DFT results

Crystal; Case; Theory; Remark; C_Q(¹⁷O) [MHz]; Quadrupole asymmetry parameter η
InGaZnO4 with an amorphous structure; "O atom (bonded to 1 In, 1 Ga and 1 Zn; 3.94 Å from the defect) at interstitial H (charge -1; as a hydroxyl; nearest metals Zn at 2.6 Å, Zn at 2.7 Å, In at 2.7 Å, In at 2.9 Å and Zn at 3.4 Å)"; r2SCAN; "such values missed their lab check; a learned potential made the glass; it may ionize in a larger cell; metals trap two of the electrons, and in HSE06 such forms are almost never as stable as charge +1"; 5.66; 0.47